First-principles data

Compound & Functional & Remark & Reaction energy relative to isolated adsorbed species, without coadsorbate interactions [eV] \\
\hline
decomposition step of surface-bound cyclic C(CH$_{2}$CH$_{3}$)(O)CHCCHCH to cyclic C(CH$_{2}$CH$_{3}$)(O)CCCHCH plus adsorbed H on Rh(211) & rev-vdW-DF2 & not checked against measurements & -0.20 \\
Ru(PF$_{2}$)$_{2}$(PF$_{3}$)* fragmentation step giving Ru(PF$_{2}$)(PF$_{3}$)* + PF$_{2}$* on an Ru(0001) slab & r2SCAN+rVV10//rev-vdW-DF2 & this method puts whole depositions too far uphill; a ligand is bound by another atom than usual & 0.19 \\